Calculated properties

| compound | symmetry | case | experiment | method | remark | result |
|---|---|---|---|---|---|---|
| RbVBr3 | P63/mmc | (10-10) surface, 12.7 Å film | - | r2SCAN meta-GGA | - | total magnetic moment per atom 0.6 μB/atom |
| Ta4Ga2N | Pbam | (100) surface, 10.8 Å film | - | SevenNet-l3i5 (machine-learned potential) | - | surface formation energy 2.3 J m-2 |
| hexagonal Zr3C2Si | P6_3/mmc | V_C^{0} center, 36 atoms per supercell | - | r2SCAN meta-GGA | - | DOS within ~0.4 eV of EF 0.341 states/eV per atom |
| (11-20) trigonal In2Cu2AgNi surface | P3m1 | 6.6 Å thick | - | HISS | doubtful: it includes the strain energy of another functional's geometry | surface formation energy 1.2 J m-2 |
| (010) monoclinic Sn2AgAs3 surface | Cc | 19.2 Å thick | - | HISS | - | ionization energy 4.8 eV |
| Y2PTe | P63/mmc | - | - | PET-OMat-S (machine-learned potential) | - | lowest Γ-point phonon frequency excluding acoustic modes (imaginary reported as negative) 72.42 cm-1 |
| (111) cubic Cs2PoAt6 surface | Fm-3m | 13.8 Å thick | - | PET-MAD-S 1.6 (machine-learned potential) | - | surface formation energy 0.1 J m-2 |
| orthorhombic AlV3 | Cmmm | - | AlV3 (phase not stated): band gap = 0 eV (a metal, no gap) | HSE06 hybrid DFT | - | theoretical band-gap energy 0.0 eV |
| cubic GaY3N | Pm-3m | - | - | HSE06 hybrid DFT | - | DOS within ~0.4 eV of EF 0.350 states/eV per atom |
| rhombohedral Zr2PS2 | R-3m | C_S center, substituted fraction x = 1/14 | - | HSE06+D3(BJ) | - | DOS within ~0.4 eV of EF 0.187 states/eV per atom |
| (10-10) trigonal Zn2MgO3 surface | P-3m1 | 7.8 Å thick | - | r²SCAN+D3(BJ) | - | conduction band minimum below the vacuum level 5.0 eV |
| monoclinic Re2Mo2S7Se | Pm | Se_i^{0} center, relative to the pure elements, supercell of 24 atoms | - | rVV10 | doubtful: the cells may differ in a second way, such as a distortion that only some of them made, so their differences needn't come from the stated change | E_form 3.0 eV |
| (11-20) trigonal MoNbTi surface | P3m1 | 6.7 Å thick | - | DFT (PBEsol) | - | electron work function 4.6 eV |
| rhombohedral In2MgGeO6 | R3 | In_Mg^{0} center, 40 atoms per supercell | - | HSE06 hybrid DFT | - | theoretical width of the largest electronic gap close to EF 3.355 eV; theoretical energy gap between occupied and unoccupied states 0.000 eV |
| tetragonal SnAu3Sb2 | I4/mmm | - | - | HISS | - | DOS within ~0.4 eV of EF 0.348 states/eV per atom |
| monoclinic I (iodine) | C2 | - | I (phase not stated): band gap = 1.3 eV (approximate) | HSE06+D3(BJ) | - | theoretical width of the largest electronic gap close to EF 1.643 eV; theoretical energy gap between occupied and unoccupied states 1.643 eV |
| (110) orthorhombic Pt3Zr2Si4 surface | Cmce | 5.1 Å thick | - | r2SCAN meta-GGA | - | mean NN distance 2.460 angstrom; slab thickness between the outermost nuclei 3.911 angstrom; min. internuclear distance 2.355 angstrom |
| Ag2Al | Cm | neutral Al vacancy (site 1 of 2), 36-atom cell | - | HSE06 hybrid DFT | - | DOS within ~0.4 eV of EF 0.246 states/eV per atom |
| keatite (SiO2) | P43212 | P substituting for Si (site 1 of 2), 1 in 12 | - | r2SCAN meta-GGA | - | lattice parameter a 7.484 angstrom; average of the 4 shortest interatomic distances from the doping site 1.532 angstrom |
| (10-10) rhombohedral MoScO2 surface | R-3m | 8.7 Å thick | - | r2SCAN meta-GGA | - | theoretical band-gap energy 0.0 eV |
| MgPd2Ga | P4/mmm | - | - | DFT-LDA | - | DOS within ~0.4 eV of EF 0.390 states/eV per atom |
| cubic Cu6ScO8 | Fm-3m | V_Sc^{0} center, 60 atoms per supercell | - | HSE06 hybrid DFT | - | DOS within ~0.4 eV of EF 0.344 states/eV per atom |
| monoclinic Ag2KCs3Sb2 | Pm | K_Cs^{0} center (site 3 of 3), 32 atoms per supercell | - | DSH | - | theoretical width of the largest electronic gap close to EF 1.945 eV; theoretical energy gap between occupied and unoccupied states 1.945 eV |
| monoclinic Ga4K3RbH4 | Pm | - | - | DFT (PBEsol) | - | theoretical band-gap energy 0.0 eV |